Simulation summary

Crystal & Symmetry & Case & Theory & ρ₀λ product along a (constant mean free path approximation) [×10⁻¹⁶ Ω m²] & ρ₀λ product along c (constant mean free path approximation) [×10⁻¹⁶ Ω m²] & Resistivity scaling figure of merit ρλ (constant-λ approximation, from orientation-averaged σ) [×10⁻¹⁶ Ω m²] \\
\hline
Ga2Li3 & #166 & r2SCAN-optimized geometry & HSE06 & 14.6 & 17.9 & 15.5 \\